Crystal, Space group, Case, Method, Result
TiMoTe4, P-6m2, -, r2SCAN+rVV10, electronic density of states near the Fermi level (within about 0.2 eV) 0.228 states/eV per atom
Ga₅CdP₄, No. 160, -, RPBE, electronic density of states near the Fermi level (within about 0.2 eV) 0.187 states/eV per atom
GaInNSb, No. 160, "uniaxially strained by -2.4% along [0001], zero transverse strain", r2SCAN, electronic density of states near the Fermi level (within about 0.2 eV) 0.163 states/eV per atom
MgOsYLu, No. 216, [110] axis strained uniaxially by -0.8%, PBEsol, electronic density of states near the Fermi level (within about 0.2 eV) 0.592 states/eV per atom; Fermi-surface average of v_F 4.606 10⁵ m/s; elastic strain energy 0.317 meV/atom; applied uniaxial stress (σ > 0 for tension) -0.630 GPa